DFT results

| Crystal | Symmetry | Theory | Electronic DOS at the Fermi energy [per eV per atom] |
|---|---|---|---|
| Ni4CaSrSi2 | P-6m2 | DFT-r2SCAN | 0.56 |